Calculated properties

When LaTi$_{4}$S$_{8}$ [R-3m, No. 166] is calculated with DFT (r2SCAN), the formation energy is -1.76 eV/atom.
When Sr2YCu2CoO7 [Fmmm] is calculated with r²SCAN+U, the formation energy is -2.24 eV/atom.